Computed values

O vacancy with added H and F near the a-SiO2/a-InGaZnO4 interface (model 2), at a depth of 1.7 Å in amorphous SiO2 from interface 1 by HSE (remark: one site in one model; shallow levels aren't counted; the defect moves or rebonds away from this site) -> stable charge with the Fermi level at the VBM of amorphous InGaZnO4 2 e, stable charge with the Fermi level at the CBM of amorphous InGaZnO4 0.00 e